DFT results

sX-LDA predicts that the (100) face of orthorhombic CsBeF$_3$ (#19) (7.2 Å thick film) has a calculated VBM–CBM gap of 8.56 eV. DFT-PBEsol gives monoclinic CuAg$_3$Cd$_2$Sn$_2$Se$_8$ (#5) a ΔH$_{mix}$ relative to Cu$_2$CdSnSe$_4$ (I$\bar{4}$2m) and Ag$_2$CdSnSe$_4$ (I$\bar{4}$2m) of 1.751 meV per atom. r2SCAN+rVV10 predicts that tetragonal CrCo$_4$Ga$_3$ (#123) has a mean density of states in a window of roughly ±0.4 eV centred on E$_F$ of 0.470 states/eV per atom, a spin polarisation near the Fermi level of 45.66 % and a highest spin magnetic moment among all atomic sites of 1.772 μB. PBEsol+DMFT gives tetragonal MnAu$_4$Al$_2$ (#139) a largest screened d-shell local moment in the paramagnetic phase of 3.409 μB and a largest unscreened (instantaneous) d-shell local moment of 3.572 μB. DFT (LDA) predicts that the (11$\bar{2}$0) face of trigonal ScAu$_2$AgGa$_2$ (#164) (4.4 Å thick film) has a work function Φ of 4.69 eV. PET-MAD-S 1.6 (machine-learned potential) predicts that orthorhombic Sr$_2$LaF$_8$ (#71) has a Voigt–Reuss–Hill shear modulus of 31.04 GPa, a VRH Young's modulus of 82.73 GPa, a Poisson's ratio from the Hill-averaged bulk and shear moduli of 0.333, a speed of sound (longitudinal, polycrystalline) of 4.871 km/s, an aggregate shear-wave velocity V$_S$ of 2.439 km/s and a Debye temperature from elastic constants of 342.2 K. DFT-r2SCAN gives W substituting for Al (site 2 of 2) in D022 VAl3 (I4/mmm) (16.7% W) an a-axis lattice constant of 3.828 Å, a c-axis length of 8.015 Å, a mean dopant-site bond length (CN = 12) of 2.745 Å and a relative change in mean atomic volume of 1.673 %. DFT-PBEsol gives a neutral Ta vacancy in Ta2Pd9Zn (P4/mmm) (24-atom cell, from the pure elements) a formation enthalpy of 3.28 eV. DFT (LDA) predicts that Au substituting for Cu in Nb4CuSi (P4/mcc) (1 in 4) has a mean density of states in a window of roughly ±0.4 eV centred on E$_F$ of 0.894 states/eV per atom. DFT (LDA) predicts that tetragonal YPdZnGe$_2$ (#119) has a mean density of states in a window of roughly ±0.4 eV centred on E$_F$ of 0.230 states/eV per atom. DFT-r2SCAN predicts that a substitutional Cl impurity at the Se site in tetragonal ordered Cd$_{0.25}$Hg$_{0.75}$Se (#121) (on 1 of 16 sublattice sites) has an energy of substitution of -0.33 eV. DFT-r2SCAN predicts that the (101) face of tetragonal CsCuF$_3$ (#127) (11.7 Å thick film) has an ionization potential (IP) of 6.09 eV. DFT-HSE06 gives a substitutional Ga impurity at the In site (site 1 of 2) in monoclinic ordered In$_{0.6}$Al$_{0.4}$P (#5) (16.7% Ga substitution) an a-axis lattice constant of 12.68 Å, a unit cell dimension b of 5.673 Å, a c-axis length of 8.965 Å, a mean dopant-site bond length (CN = 4) of 2.389 Å and a relative change in mean atomic volume of -2.537 %. DFT-r2SCAN gives MgCd2ZnTe4 (Cm) (remark: doubtful: it includes the strain energy of another functional's geometry) a formation enthalpy of -0.67 eV/atom. PET-MAD-S 1.6 (machine-learned potential) gives monoclinic SnSe$_3$ (#11) a formation enthalpy of -0.16 eV/atom. r2SCAN+SOC predicts that Ni3ZnAl2 (P4/mmm) has a mean density of states in a window of roughly ±0.4 eV centred on E$_F$ of 0.491 states/eV per atom.